| Compound | Space group | Theory | ΔE_f [eV per atom] |
|---|---|---|---|
| rhombohedral PdZnF6 | R-3 | hybrid DFT (HSE06) | -1.78 |
| triclinic Al2Si2O5(OH)4·H2O | P1 | r²SCAN+rVV10 | -2.24 |
| RuTcI4Cl2 | C2/m | HSE06+D3 | -0.43 |
| cubic BiPtCs6 | Fm-3m | DFT (r2SCAN) | -0.15 |
| chalcopyrite GaLiTe2 | - | hybrid DFT (HSE06) | -0.76 |
| orthorhombic ZrLaAs4 | Pmn2_1 | DFT (r2SCAN) | -1.01 |
| rhombohedral Li3SCl | R3c | DFT (r2SCAN) | -1.65 |
| tetragonal NbBr4F | I4/m | r²SCAN+rVV10 | -1.45 |